First-principles data

* tetragonal francium sodium fluoride Fr3Na2F5 in I4/mmm: r²SCAN shifted to the HSE06 gap lowest photon energy with direct absorption coefficient α_dir ≥ 1 μm⁻¹ 7.07 eV, calculated E_onset − E_g 0.53 eV, lowest photon energy with direct absorption coefficient α_dir ≥ 10 μm⁻¹ 8.22 eV, direct optical absorption coefficient α at λ = 589 nm 0.00 per μm, ideal solar cell efficiency η (thickness L = 0.5 μm, direct absorption) 0.0 %
* orthorhombic CaTiO3 (calcium titanate) in Cmcm: r²SCAN shifted to the HSE06 gap lowest photon energy with direct absorption coefficient α_dir ≥ 1 μm⁻¹ 3.94 eV, calculated E_onset − E_g 0.27 eV, lowest photon energy with direct absorption coefficient α_dir ≥ 10 μm⁻¹ 4.18 eV, direct optical absorption coefficient α at λ = 589 nm 0.00 per μm, ideal solar cell efficiency η (thickness L = 0.5 μm, direct absorption) 0.1 %
* rhombohedral lithium thallium bismuth chloride Li2TlBiCl6 in R-3: r²SCAN shifted to the HSE06 gap+SOC lowest photon energy with direct absorption coefficient α_dir ≥ 1 μm⁻¹ 3.10 eV, calculated E_onset − E_g 0.03 eV, lowest photon energy with direct absorption coefficient α_dir ≥ 10 μm⁻¹ 3.63 eV, direct optical absorption coefficient α at λ = 589 nm 0.00 per μm, ideal solar cell efficiency η (thickness L = 0.5 μm, direct absorption) 3.4 %
* orthorhombic BaP6N12H4 in Fmm2: r²SCAN shifted to the HSE06 gap lowest photon energy with direct absorption coefficient α_dir ≥ 1 μm⁻¹ 6.14 eV, calculated E_onset − E_g 0.37 eV, lowest photon energy with direct absorption coefficient α_dir ≥ 10 μm⁻¹ 6.59 eV, direct optical absorption coefficient α at λ = 589 nm 0.00 per μm, ideal solar cell efficiency η (thickness L = 0.5 μm, direct absorption) 0.0 %
* orthorhombic LiCdPO4 in Pna2_1: r²SCAN shifted to the HSE06 gap lowest photon energy with direct absorption coefficient α_dir ≥ 1 μm⁻¹ 6.20 eV, calculated E_onset − E_g 0.97 eV, lowest photon energy with direct absorption coefficient α_dir ≥ 10 μm⁻¹ 6.99 eV, direct optical absorption coefficient α at λ = 589 nm 0.00 per μm, ideal solar cell efficiency η (thickness L = 0.5 μm, direct absorption) 0.0 %
* monoclinic cesium actinium titanium sulfide CsAcTiS4 in P2_1/m: r²SCAN+rVV10 shifted to the HSE06 gap lowest photon energy with direct absorption coefficient α_dir ≥ 1 μm⁻¹ 3.53 eV, calculated E_onset − E_g 0.22 eV, lowest photon energy with direct absorption coefficient α_dir ≥ 10 μm⁻¹ 3.70 eV, direct optical absorption coefficient α at λ = 589 nm 0.00 per μm, ideal solar cell efficiency η (thickness L = 0.5 μm, direct absorption) 1.2 %
* rhombohedral bismuth indium fluoride BiInF6 in R-3: r²SCAN shifted to the HSE06 gap+SOC lowest photon energy with direct absorption coefficient α_dir ≥ 1 μm⁻¹ 5.70 eV, calculated E_onset − E_g 0.41 eV, lowest photon energy with direct absorption coefficient α_dir ≥ 10 μm⁻¹ 5.70 eV, direct optical absorption coefficient α at λ = 589 nm 0.00 per μm, ideal solar cell efficiency η (thickness L = 0.5 μm, direct absorption) 0.0 %
* RbCdVCl6 in C2: r²SCAN+U+rVV10 shifted to the HSE06 gap lowest photon energy with direct absorption coefficient α_dir ≥ 1 μm⁻¹ 3.19 eV, calculated E_onset − E_g 0.13 eV, lowest photon energy with direct absorption coefficient α_dir ≥ 10 μm⁻¹ 5.44 eV, direct optical absorption coefficient α at λ = 589 nm 0.00 per μm, ideal solar cell efficiency η (thickness L = 0.5 μm, direct absorption) 0.7 %
* monoclinic Co(NH3)2Cl2 in C2/m: r²SCAN+U+rVV10 shifted to the HSE06 gap lowest photon energy with direct absorption coefficient α_dir ≥ 1 μm⁻¹ 5.04 eV, calculated E_onset − E_g 0.61 eV, lowest photon energy with direct absorption coefficient α_dir ≥ 10 μm⁻¹ 5.58 eV, direct optical absorption coefficient α at λ = 589 nm 0.00 per μm, ideal solar cell efficiency η (thickness L = 0.5 μm, direct absorption) 0.0 %
* monoclinic cesium potassium thallium chloride CsK2TlCl4 in P2/m: r²SCAN+rVV10 shifted to the HSE06 gap lowest photon energy with direct absorption coefficient α_dir ≥ 1 μm⁻¹ 5.18 eV, calculated E_onset − E_g 0.14 eV, lowest photon energy with direct absorption coefficient α_dir ≥ 10 μm⁻¹ 5.45 eV, direct optical absorption coefficient α at λ = 589 nm 0.00 per μm, ideal solar cell efficiency η (thickness L = 0.5 μm, direct absorption) 0.0 %
* C14H13CuN5O2 in P-1: r²SCAN+rVV10 shifted to the HSE06 gap lowest photon energy with direct absorption coefficient α_dir ≥ 1 μm⁻¹ 2.92 eV, calculated E_onset − E_g 0.16 eV, lowest photon energy with direct absorption coefficient α_dir ≥ 10 μm⁻¹ 3.77 eV, direct optical absorption coefficient α at λ = 589 nm 0.00 per μm, ideal solar cell efficiency η (thickness L = 0.5 μm, direct absorption) 2.4 %
* trigonal rubidium lithium chromium bromide Rb2LiCrBr6 in P-3m1: r²SCAN+U+rVV10 shifted to the HSE06 gap lowest photon energy with direct absorption coefficient α_dir ≥ 1 μm⁻¹ 3.38 eV, calculated E_onset − E_g 0.37 eV, lowest photon energy with direct absorption coefficient α_dir ≥ 10 μm⁻¹ 3.49 eV, direct optical absorption coefficient α at λ = 589 nm 0.00 per μm, ideal solar cell efficiency η (thickness L = 0.5 μm, direct absorption) 1.7 %
* orthorhombic sodium thallium lanthanum fluoride Na2TlLaF8 in Pmmm: r²SCAN shifted to the HSE06 gap lowest photon energy with direct absorption coefficient α_dir ≥ 1 μm⁻¹ 5.29 eV, calculated E_onset − E_g 0.28 eV, lowest photon energy with direct absorption coefficient α_dir ≥ 10 μm⁻¹ 5.70 eV, direct optical absorption coefficient α at λ = 589 nm 0.00 per μm, ideal solar cell efficiency η (thickness L = 0.5 μm, direct absorption) 0.0 %
* monoclinic CuN2F2 in C2/m: r²SCAN+rVV10 shifted to the HSE06 gap lowest photon energy with direct absorption coefficient α_dir ≥ 1 μm⁻¹ 4.98 eV, calculated E_onset − E_g 0.04 eV, lowest photon energy with direct absorption coefficient α_dir ≥ 10 μm⁻¹ 5.93 eV, direct optical absorption coefficient α at λ = 589 nm 0.00 per μm, ideal solar cell efficiency η (thickness L = 0.5 μm, direct absorption) 0.0 %
* triclinic RbSiS3 in P-1: r²SCAN+rVV10 shifted to the HSE06 gap lowest photon energy with direct absorption coefficient α_dir ≥ 1 μm⁻¹ 3.61 eV, calculated E_onset − E_g 0.34 eV, lowest photon energy with direct absorption coefficient α_dir ≥ 10 μm⁻¹ 4.01 eV, direct optical absorption coefficient α at λ = 589 nm 0.00 per μm, ideal solar cell efficiency η (thickness L = 0.5 μm, direct absorption) 0.7 %
* monoclinic La2Ta2O7F2 in C2/m: r²SCAN shifted to the HSE06 gap lowest photon energy with direct absorption coefficient α_dir ≥ 1 μm⁻¹ 5.10 eV, calculated E_onset − E_g 0.44 eV, lowest photon energy with direct absorption coefficient α_dir ≥ 10 μm⁻¹ 5.26 eV, direct optical absorption coefficient α at λ = 589 nm 0.00 per μm, ideal solar cell efficiency η (thickness L = 0.5 μm, direct absorption) 0.0 %